PBE run on orthorhombic TiWO5 [Amm2], +4.5% uniaxial strain along [001] finished: longest distance from O to its first shell of neighbours = 2.134 Å, mean transverse strain = -1.028 %